Relaxed structures from a DFT study of Mo on Si's site at the Si core of the Frank partial of vacancy type in SiC (P63mc)

They can include metastable forms and reference structures, such as a clean host or a free molecule. Learned potentials proposed many of the starting structures, and made any amorphous part.

The defect in the perfect supercell (C384MoSi383, charge +1, net moment 1 μB), relaxed in r2SCAN:
768
Lattice="15.992 -20.1532 0 15.992 20.1532 0 0 0 12.3107" pbc="T T T"
C 17.769 -15.736 0
Si 15.991 -15.111 0
C 10.661 -13.227 0
C 15.992 -13.225 0
C 21.323 -13.226 0
Si 14.215 -12.594 0
Si 19.547 -12.594 0
C 8.885 -10.702 0
C 14.215 -10.701 0
C 19.546 -10.701 0
Si 10.662 -10.078 0
Si 15.992 -10.076 0
Si 21.323 -10.077 0
C 10.663 -8.19 -0.001
C 15.992 -8.189 0
C 21.322 -8.189 0
Si 12.44 -7.558 0
Si 17.769 -7.557 0
Si 23.098 -7.559 0.001
C 12.44 -5.664 0
C 17.769 -5.663 0
C 23.099 -5.664 0.001
Si 10.665 -5.04 -0.001
Si 15.993 -5.039 0
Si 21.321 -5.04 0.001
Si 26.648 -5.042 0
C 10.665 -3.151 -0.001
C 15.993 -3.151 0
C 21.321 -3.151 0.001
C 26.65 -3.152 0
Si 14.217 -2.52 0
Si 19.544 -2.52 0
Si 24.87 -2.52 0.001
C 3.558 -0.619 0.001
C 8.887 -0.625 -0.001
C 14.216 -0.625 0
C 19.545 -0.626 0
C 24.874 -0.625 0.001
C 30.201 -0.625 0
Si 10.665 -0.001 -0.001
Si 15.993 -0.002 0
Si 21.321 -0.001 0.001
Si 26.647 0.001 0.001
C 5.334 1.891 -0.001
C 10.663 1.887 0
C 15.992 1.887 0
C 21.322 1.887 0.001
C 26.652 1.888 0.001
Si 7.113 2.522 -0.001
Si 12.44 2.518 0
Si 17.769 2.517 0
Si 23.098 2.519 0.001
Si 28.426 2.523 0
C 7.109 4.415 0
C 12.439 4.413 0
C 17.769 4.412 0
C 23.099 4.413 0
C 28.43 4.415 0.001
Si 5.334 5.042 -0.001
Si 10.662 5.036 0
Si 15.992 5.034 0
Si 21.322 5.035 0
Si 26.651 5.039 0.001
C 10.661 6.925 0
C 15.992 6.924 0
C 21.323 6.925 0
Si 8.885 7.557 0
Si 14.215 7.553 0
Si 19.546 7.553 0
Si 24.876 7.556 0
C 14.214 9.449 0
C 19.547 9.449 -0.001
C 8.884 9.451 0
Si 10.66 10.073 0
Si 15.991 10.067 -0.001
C 10.66 11.963 0
Si 12.435 12.59 0
C 12.437 14.488 0
Si 15.098 -17.625 1.539
C 15.103 -15.736 1.54
Si 13.325 -15.112 1.539
Si 18.659 -15.111 1.539
C 13.327 -13.226 1.539
C 18.658 -13.225 1.539
Si 11.549 -12.595 1.539
Si 16.881 -12.593 1.539
C 11.55 -10.701 1.539
C 16.881 -10.701 1.539
C 22.211 -10.701 1.539
Si 7.998 -10.08 1.538
Si 13.327 -10.077 1.539
Si 18.657 -10.076 1.539
C 7.998 -8.191 1.538
C 13.327 -8.189 1.539
C 18.657 -8.189 1.539
C 23.988 -8.189 1.539
Si 9.776 -7.559 1.538
Si 15.104 -7.558 1.539
Si 20.434 -7.558 1.539
Si 25.763 -7.56 1.539
C 9.776 -5.664 1.538
C 15.104 -5.663 1.539
C 20.434 -5.663 1.539
C 25.764 -5.664 1.54
Si 8.002 -5.042 1.538
Si 13.329 -5.04 1.539
Si 18.657 -5.039 1.539
Si 23.985 -5.04 1.54
C 2.762 -3.196 1.518
C 8.001 -3.152 1.537
C 13.328 -3.151 1.538
C 18.657 -3.151 1.539
C 23.986 -3.151 1.54
C 29.314 -3.151 1.54
Si 6.232 -2.519 1.535
Si 11.553 -2.52 1.538
Si 16.881 -2.52 1.539
Si 22.207 -2.52 1.539
Si 27.527 -2.518 1.54
C 6.222 -0.625 1.538
C 11.551 -0.625 1.538
C 16.881 -0.626 1.539
C 22.21 -0.625 1.539
C 27.538 -0.625 1.54
C 0.885 -0.529 1.547
Si 2.701 0.026 1.548
Si 8.003 0 1.538
Si 13.329 -0.002 1.539
Si 18.657 -0.002 1.539
Si 23.984 -0.001 1.54
Si 29.308 0.006 1.542
C 2.673 1.902 1.539
C 7.998 1.888 1.538
C 13.327 1.887 1.539
C 18.657 1.887 1.539
C 23.987 1.887 1.54
C 29.317 1.889 1.54
Si 4.453 2.53 1.538
Si 9.776 2.519 1.539
Si 15.104 2.517 1.539
Si 20.433 2.518 1.539
Si 25.762 2.52 1.54
C 4.445 4.419 1.539
C 9.774 4.413 1.539
C 15.104 4.412 1.539
C 20.434 4.412 1.539
C 25.765 4.413 1.539
Si 7.998 5.038 1.539
Si 13.327 5.035 1.539
Si 18.657 5.035 1.539
Si 23.987 5.037 1.539
C 7.996 6.926 1.539
C 13.326 6.925 1.539
C 18.658 6.924 1.539
C 23.988 6.925 1.539
Si 6.22 7.558 1.539
Si 11.55 7.555 1.539
Si 16.881 7.552 1.539
Si 22.212 7.554 1.539
C 16.881 9.449 1.539
C 22.212 9.45 1.538
C 11.549 9.45 1.539
Si 7.995 10.075 1.539
Si 13.325 10.07 1.539
Si 18.659 10.067 1.539
C 13.325 11.961 1.539
C 18.66 11.96 1.539
Si 15.1 12.581 1.539
Si 20.444 12.578 1.537
C 15.101 14.485 1.54
C 20.45 14.473 1.536
Si 13.319 15.108 1.54
Si 18.676 15.061 1.537
Mo 16.881 17.634 1.542
Si 15.968 -20.125 3.118
C 15.989 -18.252 3.083
Si 17.772 -17.625 3.081
C 17.769 -15.736 3.078
Si 15.992 -15.111 3.079
C 10.661 -13.227 3.078
C 15.992 -13.225 3.078
C 21.323 -13.226 3.078
Si 14.215 -12.594 3.078
Si 19.547 -12.594 3.078
C 8.885 -10.702 3.078
C 14.215 -10.701 3.078
C 19.546 -10.701 3.078
Si 10.662 -10.078 3.078
Si 15.992 -10.076 3.078
Si 21.323 -10.077 3.078
C 10.662 -8.189 3.077
C 15.992 -8.189 3.078
C 21.323 -8.189 3.078
Si 7.112 -7.562 3.077
Si 12.44 -7.558 3.078
Si 17.769 -7.557 3.078
Si 23.098 -7.559 3.078
C 7.112 -5.666 3.077
C 12.44 -5.664 3.077
C 17.769 -5.663 3.078
C 23.099 -5.664 3.078
Si 5.34 -5.048 3.078
Si 10.665 -5.04 3.077
Si 15.993 -5.039 3.078
Si 21.321 -5.04 3.078
Si 26.648 -5.041 3.079
C 5.344 -3.156 3.078
C 10.664 -3.151 3.077
C 15.993 -3.151 3.078
C 21.322 -3.151 3.078
C 26.649 -3.151 3.08
Si 3.584 -2.515 3.099
Si 8.891 -2.52 3.077
Si 14.217 -2.52 3.077
Si 19.544 -2.52 3.078
Si 24.869 -2.519 3.079
C 3.56 -0.625 3.082
C 8.887 -0.625 3.077
C 14.216 -0.625 3.077
C 19.545 -0.625 3.078
C 24.874 -0.625 3.079
C 30.197 -0.621 3.085
Si 5.344 0.003 3.079
Si 10.665 -0.001 3.077
Si 15.993 -0.002 3.078
Si 21.321 -0.001 3.078
Si 26.646 0.001 3.08
C 5.333 1.889 3.078
C 10.663 1.887 3.078
C 15.992 1.887 3.078
C 21.322 1.887 3.078
C 26.652 1.888 3.079
Si 7.113 2.521 3.078
Si 12.44 2.518 3.078
Si 17.769 2.517 3.078
Si 23.098 2.519 3.078
Si 28.426 2.523 3.08
C 7.109 4.414 3.078
C 12.439 4.413 3.078
C 17.769 4.412 3.078
C 23.099 4.413 3.078
C 28.43 4.415 3.078
Si 5.334 5.041 3.079
Si 10.662 5.037 3.078
Si 15.992 5.035 3.078
Si 21.322 5.035 3.078
Si 26.651 5.039 3.078
C 10.661 6.925 3.078
C 15.992 6.924 3.078
C 21.323 6.925 3.078
Si 8.885 7.557 3.078
Si 14.215 7.553 3.078
Si 19.546 7.553 3.078
Si 24.876 7.556 3.078
C 14.215 9.45 3.078
C 19.547 9.449 3.078
C 8.884 9.451 3.078
Si 10.66 10.073 3.078
Si 15.992 10.067 3.078
Si 21.325 10.069 3.078
C 10.66 11.963 3.078
C 15.991 11.961 3.079
C 21.326 11.959 3.079
Si 12.435 12.591 3.079
Si 17.77 12.581 3.08
C 12.437 14.489 3.079
C 17.769 14.486 3.079
Si 15.986 15.075 3.087
Si 14.164 17.641 3.097
C 15.935 16.988 3.172
Si 15.097 -17.623 4.625
C 15.102 -15.735 4.618
Si 13.324 -15.112 4.618
Si 18.659 -15.112 4.618
C 13.326 -13.226 4.617
C 18.658 -13.226 4.617
Si 11.549 -12.595 4.617
Si 16.881 -12.593 4.617
C 11.55 -10.701 4.616
C 16.881 -10.701 4.617
C 22.211 -10.701 4.617
Si 7.998 -10.08 4.617
Si 13.327 -10.077 4.617
Si 18.657 -10.076 4.617
C 7.998 -8.19 4.616
C 13.328 -8.189 4.616
C 18.657 -8.189 4.617
C 23.987 -8.189 4.617
Si 9.776 -7.559 4.616
Si 15.104 -7.557 4.617
Si 20.434 -7.558 4.617
Si 25.762 -7.56 4.617
C 9.775 -5.664 4.616
C 15.104 -5.663 4.617
C 20.434 -5.663 4.617
C 25.763 -5.664 4.618
Si 8.001 -5.042 4.616
Si 13.329 -5.04 4.616
Si 18.657 -5.039 4.617
Si 23.984 -5.04 4.617
C 2.668 -3.151 4.617
C 8.002 -3.152 4.616
C 13.328 -3.151 4.616
C 18.657 -3.151 4.617
C 23.985 -3.151 4.618
C 29.298 -3.152 4.633
Si 6.231 -2.519 4.62
Si 11.553 -2.52 4.616
Si 16.881 -2.52 4.616
Si 22.207 -2.52 4.617
Si 27.523 -2.518 4.625
C 0.888 -0.621 4.628
C 6.223 -0.625 4.617
C 11.551 -0.625 4.616
C 16.881 -0.626 4.616
C 22.209 -0.625 4.617
C 27.535 -0.624 4.62
Si 2.669 0.007 4.624
Si 8.003 0 4.617
Si 13.329 -0.002 4.616
Si 18.657 -0.002 4.617
Si 23.984 -0.001 4.618
Si 29.306 0.006 4.627
C 2.666 1.889 4.617
C 7.998 1.888 4.617
C 13.327 1.887 4.616
C 18.657 1.887 4.617
C 23.987 1.887 4.617
C 29.316 1.891 4.62
Si 4.446 2.523 4.617
Si 9.776 2.519 4.617
Si 15.104 2.517 4.617
Si 20.433 2.518 4.617
Si 25.761 2.52 4.618
C 4.443 4.415 4.616
C 9.774 4.413 4.617
C 15.104 4.412 4.617
C 20.434 4.412 4.617
C 25.764 4.414 4.617
Si 7.998 5.038 4.617
Si 13.327 5.035 4.617
Si 18.657 5.035 4.617
Si 23.987 5.037 4.617
C 7.996 6.926 4.617
C 13.327 6.925 4.617
C 18.658 6.924 4.617
C 23.988 6.925 4.617
Si 6.22 7.558 4.617
Si 11.55 7.555 4.617
Si 16.881 7.553 4.617
Si 22.212 7.554 4.617
C 16.881 9.449 4.617
C 22.212 9.45 4.617
C 11.549 9.45 4.617
Si 7.995 10.075 4.617
Si 13.325 10.07 4.617
Si 18.659 10.069 4.617
C 13.325 11.962 4.617
C 18.659 11.961 4.617
Si 15.1 12.583 4.62
Si 20.437 12.59 4.616
C 15.097 14.484 4.624
C 20.435 14.488 4.615
Si 13.316 15.109 4.621
Si 18.662 15.108 4.62
Si 16.889 17.641 4.664
Si 15.986 -20.146 6.167
C 15.991 -18.262 6.158
Si 17.769 -17.629 6.157
C 17.769 -15.738 6.156
Si 15.992 -15.111 6.157
C 10.661 -13.227 6.156
C 15.992 -13.225 6.156
C 21.323 -13.227 6.155
Si 14.215 -12.594 6.156
Si 19.547 -12.594 6.156
C 8.885 -10.702 6.155
C 14.216 -10.701 6.155
C 19.546 -10.701 6.156
Si 10.662 -10.078 6.155
Si 15.992 -10.076 6.155
Si 21.323 -10.077 6.156
C 10.663 -8.189 6.155
C 15.992 -8.189 6.155
C 21.322 -8.189 6.156
Si 7.11 -7.56 6.155
Si 12.44 -7.558 6.155
Si 17.769 -7.557 6.155
Si 23.098 -7.559 6.156
C 7.109 -5.664 6.154
C 12.44 -5.664 6.155
C 17.769 -5.663 6.155
C 23.098 -5.664 6.156
Si 5.335 -5.042 6.155
Si 10.665 -5.04 6.155
Si 15.993 -5.039 6.155
Si 21.321 -5.04 6.156
Si 26.647 -5.041 6.158
C 5.335 -3.152 6.154
C 10.665 -3.151 6.155
C 15.993 -3.151 6.155
C 21.321 -3.151 6.156
C 26.644 -3.152 6.161
Si 3.564 -2.518 6.16
Si 8.891 -2.52 6.155
Si 14.217 -2.52 6.155
Si 19.544 -2.52 6.156
Si 24.868 -2.52 6.158
C 3.556 -0.624 6.157
C 8.887 -0.625 6.155
C 14.216 -0.625 6.155
C 19.545 -0.626 6.156
C 24.873 -0.625 6.157
C 30.205 -0.623 6.159
Si 5.336 0.002 6.156
Si 10.665 -0.001 6.155
Si 15.993 -0.002 6.155
Si 21.32 -0.001 6.156
Si 26.646 0.001 6.159
C 5.332 1.888 6.155
C 10.663 1.887 6.155
C 15.992 1.887 6.155
C 21.322 1.887 6.156
C 26.651 1.888 6.157
Si 7.111 2.52 6.155
Si 12.44 2.518 6.155
Si 17.769 2.517 6.155
Si 23.097 2.519 6.156
Si 28.425 2.523 6.159
C 7.108 4.414 6.155
C 12.439 4.413 6.155
C 17.769 4.412 6.155
C 23.099 4.413 6.156
C 28.429 4.415 6.157
Si 5.332 5.04 6.156
Si 10.662 5.036 6.155
Si 15.992 5.035 6.155
Si 21.322 5.036 6.156
Si 26.651 5.039 6.156
C 10.661 6.925 6.155
C 15.992 6.924 6.155
C 21.323 6.925 6.155
Si 8.885 7.556 6.156
Si 14.215 7.553 6.155
Si 19.546 7.554 6.155
Si 24.876 7.557 6.155
C 14.215 9.45 6.155
C 19.547 9.45 6.155
C 8.884 9.451 6.156
Si 10.66 10.073 6.156
Si 15.992 10.069 6.156
Si 21.324 10.072 6.155
C 10.66 11.963 6.156
C 15.993 11.961 6.156
C 21.324 11.963 6.155
Si 12.434 12.591 6.157
Si 17.77 12.59 6.156
C 12.434 14.487 6.158
C 17.768 14.489 6.155
Si 15.991 15.109 6.161
C 15.986 17 6.172
Si 14.207 17.636 6.164
Si 15.1 -17.628 7.696
C 15.103 -15.737 7.695
Si 13.325 -15.112 7.695
Si 18.659 -15.112 7.695
C 13.327 -13.226 7.695
C 18.658 -13.226 7.694
Si 11.549 -12.595 7.694
Si 16.881 -12.593 7.694
C 11.55 -10.701 7.694
C 16.881 -10.7 7.694
C 22.211 -10.701 7.694
Si 7.997 -10.079 7.694
Si 13.327 -10.077 7.694
Si 18.658 -10.076 7.694
C 7.997 -8.19 7.693
C 13.328 -8.189 7.694
C 18.657 -8.189 7.694
C 23.987 -8.19 7.695
Si 9.775 -7.559 7.694
Si 15.105 -7.558 7.694
Si 20.434 -7.558 7.695
Si 25.762 -7.56 7.695
C 9.775 -5.664 7.693
C 15.105 -5.663 7.694
C 20.434 -5.663 7.695
C 25.762 -5.665 7.695
Si 8 -5.041 7.693
Si 13.329 -5.04 7.694
Si 18.657 -5.039 7.694
Si 23.984 -5.04 7.695
C 2.667 -3.151 7.692
C 8 -3.151 7.692
C 13.329 -3.151 7.693
C 18.657 -3.151 7.695
C 23.984 -3.152 7.696
C 29.313 -3.153 7.697
Si 6.227 -2.519 7.692
Si 11.554 -2.52 7.693
Si 16.881 -2.52 7.694
Si 22.206 -2.52 7.695
Si 27.534 -2.519 7.696
C 0.889 -0.623 7.698
C 6.221 -0.625 7.694
C 11.552 -0.625 7.694
C 16.881 -0.626 7.694
C 22.209 -0.625 7.695
C 27.539 -0.625 7.696
Si 2.668 0.004 7.696
Si 8.001 0 7.694
Si 13.329 -0.002 7.694
Si 18.657 -0.002 7.694
Si 23.983 -0.001 7.695
Si 29.312 0.003 7.697
C 2.666 1.889 7.695
C 7.997 1.888 7.694
C 13.328 1.887 7.694
C 18.657 1.887 7.694
C 23.986 1.888 7.695
C 29.317 1.889 7.696
Si 4.445 2.522 7.694
Si 9.776 2.519 7.694
Si 15.104 2.517 7.694
Si 20.433 2.518 7.695
Si 25.761 2.52 7.695
C 4.443 4.414 7.694
C 9.773 4.413 7.694
C 15.104 4.412 7.694
C 20.434 4.412 7.694
C 25.764 4.414 7.695
Si 7.998 5.038 7.694
Si 13.327 5.035 7.694
Si 18.657 5.035 7.694
Si 23.986 5.037 7.695
C 7.996 6.926 7.694
C 13.327 6.925 7.694
C 18.658 6.924 7.694
C 23.988 6.926 7.694
Si 6.22 7.558 7.694
Si 11.55 7.555 7.694
Si 16.881 7.553 7.694
Si 22.211 7.555 7.694
C 16.882 9.448 7.693
C 11.549 9.45 7.694
C 22.212 9.451 7.694
Si 7.995 10.075 7.694
Si 13.326 10.071 7.694
Si 18.658 10.071 7.693
C 13.326 11.961 7.694
C 18.658 11.963 7.693
Si 15.101 12.588 7.694
Si 20.436 12.592 7.693
C 15.101 14.486 7.694
C 20.435 14.489 7.693
Si 13.322 15.11 7.695
Si 18.661 15.111 7.693
Si 16.884 17.636 7.696
Si 15.987 -20.146 9.23
C 15.991 -18.261 9.233
Si 17.769 -17.629 9.232
C 17.769 -15.737 9.233
Si 15.992 -15.11 9.232
C 10.661 -13.227 9.233
C 15.992 -13.225 9.233
C 21.323 -13.227 9.233
Si 14.215 -12.594 9.233
Si 19.547 -12.594 9.233
C 8.885 -10.702 9.232
C 14.215 -10.701 9.233
C 19.546 -10.701 9.233
Si 10.662 -10.078 9.233
Si 15.992 -10.076 9.233
Si 21.322 -10.077 9.233
C 10.663 -8.189 9.232
C 15.992 -8.189 9.233
C 21.322 -8.189 9.233
Si 7.111 -7.56 9.232
Si 12.44 -7.558 9.233
Si 17.769 -7.557 9.233
Si 23.098 -7.559 9.233
C 7.11 -5.664 9.232
C 12.44 -5.664 9.232
C 17.769 -5.663 9.233
C 23.098 -5.664 9.234
Si 5.336 -5.042 9.23
Si 10.665 -5.04 9.232
Si 15.993 -5.039 9.233
Si 21.32 -5.04 9.234
Si 26.648 -5.042 9.233
C 5.336 -3.151 9.229
C 10.666 -3.151 9.231
C 15.993 -3.151 9.233
C 21.321 -3.151 9.234
C 26.648 -3.152 9.233
Si 3.565 -2.518 9.224
Si 8.893 -2.52 9.23
Si 14.217 -2.52 9.233
Si 19.544 -2.52 9.233
Si 24.87 -2.52 9.234
C 3.556 -0.624 9.234
C 8.887 -0.625 9.232
C 14.216 -0.625 9.233
C 19.545 -0.626 9.233
C 24.874 -0.625 9.234
C 30.206 -0.624 9.234
Si 5.336 0.002 9.232
Si 10.665 -0.001 9.232
Si 15.993 -0.002 9.233
Si 21.32 -0.001 9.234
Si 26.647 0.001 9.233
C 5.332 1.889 9.233
C 10.663 1.887 9.232
C 15.992 1.887 9.233
C 21.322 1.887 9.234
C 26.651 1.888 9.234
Si 7.111 2.52 9.232
Si 12.44 2.518 9.233
Si 17.769 2.517 9.233
Si 23.097 2.519 9.234
Si 28.425 2.523 9.233
C 7.108 4.414 9.233
C 12.439 4.413 9.233
C 17.769 4.412 9.233
C 23.099 4.413 9.233
C 28.429 4.415 9.234
Si 5.332 5.04 9.233
Si 10.662 5.036 9.233
Si 15.992 5.035 9.233
Si 21.322 5.035 9.233
Si 26.651 5.039 9.233
C 10.661 6.925 9.233
C 15.992 6.924 9.233
C 21.323 6.924 9.233
Si 8.885 7.556 9.233
Si 14.215 7.553 9.233
Si 19.546 7.553 9.232
Si 24.876 7.557 9.233
C 14.215 9.449 9.233
C 19.547 9.449 9.232
C 8.884 9.451 9.233
Si 10.66 10.073 9.233
Si 15.992 10.068 9.232
Si 21.324 10.072 9.232
C 10.66 11.962 9.233
C 15.993 11.958 9.23
C 21.324 11.963 9.232
Si 12.434 12.59 9.232
Si 17.77 12.589 9.231
C 12.435 14.487 9.232
C 17.769 14.488 9.232
Si 15.992 15.106 9.228
C 15.989 16.998 9.22
Si 14.21 17.635 9.229
Si 16.891 17.644 10.728
Si 15.098 -17.622 10.766
C 15.102 -15.734 10.771
Si 13.324 -15.111 10.772
Si 18.659 -15.111 10.771
C 13.326 -13.225 10.772
C 18.658 -13.226 10.772
Si 11.549 -12.595 10.772
Si 16.881 -12.593 10.772
C 11.55 -10.701 10.772
C 16.881 -10.7 10.772
C 22.211 -10.701 10.772
Si 7.998 -10.08 10.771
Si 13.327 -10.077 10.772
Si 18.657 -10.076 10.772
C 7.998 -8.191 10.77
C 13.328 -8.189 10.772
C 18.657 -8.189 10.772
C 23.987 -8.19 10.772
Si 9.776 -7.559 10.771
Si 15.104 -7.557 10.772
Si 20.434 -7.558 10.772
Si 25.763 -7.56 10.772
C 9.776 -5.664 10.771
C 15.104 -5.663 10.772
C 20.434 -5.663 10.773
C 25.763 -5.664 10.773
Si 8.003 -5.041 10.769
Si 13.329 -5.04 10.771
Si 18.657 -5.039 10.772
Si 23.985 -5.04 10.773
C 8.005 -3.152 10.768
C 13.329 -3.151 10.771
C 18.657 -3.151 10.772
C 23.986 -3.151 10.773
C 29.31 -3.156 10.766
C 2.671 -3.149 10.764
Si 6.236 -2.519 10.762
Si 11.554 -2.52 10.771
Si 16.881 -2.52 10.772
Si 22.207 -2.52 10.773
Si 27.529 -2.519 10.77
C 0.887 -0.619 10.773
C 6.223 -0.625 10.77
C 11.551 -0.625 10.771
C 16.881 -0.626 10.772
C 22.21 -0.625 10.773
C 27.538 -0.625 10.772
Si 2.669 0.008 10.769
Si 8.003 0.001 10.77
Si 13.329 -0.002 10.771
Si 18.657 -0.002 10.772
Si 23.984 -0.001 10.773
Si 29.309 0.004 10.766
C 2.666 1.891 10.772
C 7.998 1.888 10.771
C 13.328 1.887 10.772
C 18.657 1.887 10.772
C 23.987 1.887 10.773
C 29.317 1.889 10.772
Si 4.446 2.523 10.771
Si 9.776 2.519 10.771
Si 15.104 2.517 10.772
Si 20.433 2.518 10.772
Si 25.761 2.52 10.773
C 4.443 4.415 10.772
C 9.774 4.413 10.772
C 15.104 4.412 10.772
C 20.434 4.412 10.772
C 25.764 4.413 10.773
Si 7.998 5.038 10.771
Si 13.327 5.035 10.772
Si 18.657 5.035 10.772
Si 23.987 5.037 10.772
C 7.996 6.926 10.772
C 13.327 6.924 10.772
C 18.658 6.924 10.771
C 23.988 6.925 10.772
Si 6.22 7.558 10.772
Si 11.549 7.554 10.772
Si 16.881 7.552 10.771
Si 22.212 7.554 10.771
C 11.549 9.449 10.772
C 16.881 9.449 10.771
C 22.212 9.449 10.77
Si 7.995 10.075 10.772
Si 13.324 10.069 10.771
Si 18.659 10.068 10.77
C 13.323 11.959 10.771
C 18.659 11.96 10.769
Si 15.099 12.577 10.765
Si 20.437 12.59 10.77
C 15.097 14.472 10.759
C 20.436 14.488 10.77
Si 13.32 15.105 10.769
Si 18.663 15.108 10.766
C 15.96 16.955 12.222
C 15.988 -18.251 12.306
Si 17.771 -17.626 12.308
Si 7.112 -7.562 12.309
C 7.113 -5.666 12.308
Si 5.341 -5.046 12.305
C 5.353 -3.154 12.3
Si 3.595 -2.509 12.277
Si 8.892 -2.52 12.309
Si 5.343 0.006 12.309
Si 31.959 0.026 12.288
Si 21.325 10.069 12.309
C 15.991 11.96 12.309
C 21.326 11.959 12.307
Si 17.772 12.579 12.307
C 17.771 14.479 12.307
Si 15.984 15.06 12.296
Si 14.18 17.638 12.301
